When Rb$_2$O [R-3m, No. 166] is calculated with DFT (PBEsol), the computed E$_g$ (direct) is 0.717 eV. We ran HSE06 hybrid DFT on Cs$_2$PdH$_4$ [P4$_2$/mnm, No. 136] and found that its computed E$_g$ (direct) is 4.173 eV.